{"compound": "orthorhombic Mg1 O5 Zn4 (1 5 0) surface", "space_group": "Pna2_1", "method": "r2SCAN meta-GGA", "surface energy per unit area [J/m²]": 1.2}
{"compound": "orthorhombic Br1 I2 La1 (0 4 1) surface", "space_group": "Cmcm", "method": "r2SCAN+rVV10", "surface energy per unit area [J/m²]": 0.1}
{"compound": "hexagonal In2 P2 Pb1 (20-21) surface", "space_group": "P6_3/mmc", "method": "r2SCAN+rVV10", "surface energy per unit area [J/m²]": 0.7}
{"compound": "trigonal As2 Mg1 O6 (0001) surface", "space_group": "P-31m", "method": "r2SCAN+rVV10", "surface energy per unit area [J/m²]": 1.3}
{"compound": "monoclinic Ag23 Br8 Cl1 S8 (1 1 0) surface", "space_group": "Pm", "method": "r2SCAN meta-GGA", "surface energy per unit area [J/m²]": 0.1}
{"compound": "triclinic Al9 Cs1 Mg7 N16 Sr3 (0 1 0) surface", "space_group": "P1", "method": "r2SCAN meta-GGA", "surface energy per unit area [J/m²]": 1.4}
{"compound": "YB3O6", "space_group": "P-1", "system": "(101) surface", "method": "r2SCAN+rVV10", "surface energy per unit area [J/m²]": 0.7}
{"compound": "Pd2Cu10AgAu11", "space_group": "P4mm", "system": "(001) surface", "method": "r2SCAN meta-GGA", "surface energy per unit area [J/m²]": 0.9}
{"compound": "η-carbide Mo6Ni6C (2 1 0) surface", "system": "spin polarization neglected", "method": "r2SCAN meta-GGA", "surface energy per unit area [J/m²]": 3.0}
{"compound": "tetragonal Ge2 Ir2 La1 (1 0 3) surface", "space_group": "I4/mmm", "method": "r2SCAN meta-GGA", "surface energy per unit area [J/m²]": 1.2}
{"compound": "tetragonal Bi1 Cu2 O2 S2 Tb1 (1 1 0) surface", "space_group": "P4mm", "method": "r2SCAN meta-GGA", "surface energy per unit area [J/m²]": 1.0}
{"compound": "triclinic Cu3 O8 Ta2 (0 1 0) surface", "space_group": "P-1", "method": "r2SCAN+U+rVV10", "surface energy per unit area [J/m²]": 1.2}
{"compound": "hexagonal Be1 N2 W1 (10-10) surface", "space_group": "P6_3mc", "method": "r2SCAN meta-GGA", "surface energy per unit area [J/m²]": 2.5}
{"compound": "triclinic Bi1 Ca1 O6 Sr1 Y1 (1 -1 2) surface", "space_group": "P-1", "method": "r2SCAN meta-GGA", "surface energy per unit area [J/m²]": 1.2}
{"compound": "tetragonal Ba2 In2 Pd3 Pt1 Tl2 (1 0 3) surface", "space_group": "P-4m2", "method": "r2SCAN meta-GGA", "surface energy per unit area [J/m²]": 0.7}
{"compound": "tetragonal Ga3 Ir3 Pt1 Zn1 (1 0 3) surface", "space_group": "P4mm", "method": "r2SCAN meta-GGA", "surface energy per unit area [J/m²]": 1.4}
{"compound": "Ti2RuIr2Ge2", "space_group": "I-42d", "system": "(102) surface", "method": "r2SCAN meta-GGA", "surface energy per unit area [J/m²]": 2.0}
{"compound": "wolframite-type NiMoO4", "space_group": "P2/c", "system": "(010) surface", "method": "r2SCAN meta-GGA", "surface energy per unit area [J/m²]": 0.7}
{"compound": "niccolite (NiAs)", "system": "(11-20) facet, spin polarization neglected", "method": "DFT (PBEsol)", "remark": "perhaps lowered by a distortion", "surface energy per unit area [J/m²]": 0.9}
{"compound": "monoclinic Co1 Fe5 Ge6 (1 0 1) surface", "space_group": "P2/m", "method": "r2SCAN meta-GGA", "surface energy per unit area [J/m²]": 1.3}
{"compound": "cubic Al3 In1 N4 (2 2 1) surface", "space_group": "P-43m", "method": "r2SCAN meta-GGA", "remark": "may be polar", "surface energy per unit area [J/m²]": 2.7}
{"compound": "monoclinic O3 Ti1 Zn1 (0 0 1) surface", "space_group": "C2/m", "method": "r2SCAN meta-GGA", "surface energy per unit area [J/m²]": 0.8}
{"compound": "monoclinic Hf3 O20 Pb7 (3 1 0) surface", "space_group": "P2/c", "method": "r2SCAN meta-GGA", "surface energy per unit area [J/m²]": 1.2}
{"compound": "monoclinic Hf2 N4 Y1 Zr1 (2 1 0) surface", "space_group": "P2_1/m", "method": "r2SCAN meta-GGA", "surface energy per unit area [J/m²]": 1.5}
{"compound": "Ca2SeS", "space_group": "R-3m", "system": "(10-14) surface", "method": "r2SCAN+rVV10", "surface energy per unit area [J/m²]": 0.6}
{"compound": "chalcopyrite-type ZnSnP2 (2 1 3) surface", "method": "r2SCAN+rVV10", "remark": "may be polar", "surface energy per unit area [J/m²]": 1.1}
{"compound": "η-AuSn4 (1 1 1) surface", "space_group": "Ccce", "method": "r2SCAN meta-GGA", "surface energy per unit area [J/m²]": 0.4}
{"compound": "Ba2FeWO6 double perovskite (1 1 1) surface", "space_group": "Fm-3m", "method": "r2SCAN meta-GGA", "surface energy per unit area [J/m²]": 0.9}
{"compound": "tetragonal In4 Sb3 Se1 (1 1 2) surface", "space_group": "I-42m", "method": "r2SCAN+rVV10", "surface energy per unit area [J/m²]": 0.4}
{"compound": "monoclinic Al1 In1 N4 Sn1 Zn1 (1 1 0) surface", "space_group": "Pc", "method": "r2SCAN meta-GGA", "surface energy per unit area [J/m²]": 1.6}
{"compound": "tetragonal C1 N1 Ti2 (1 1 0) surface", "space_group": "P4/mmm", "method": "r2SCAN meta-GGA", "surface energy per unit area [J/m²]": 1.6}
{"compound": "monoclinic Lu4Al2O9 (0 0 1) surface", "method": "r2SCAN meta-GGA", "surface energy per unit area [J/m²]": 1.3}